Sr3CaRh6Zn2 (R3m) | PET-OMat-S (machine-learned potential) | formation energy: -0.3 eV/atom
Hf2N2Te (Immm, #71) | LC-ωPBE | computed E_gap: 6.4 eV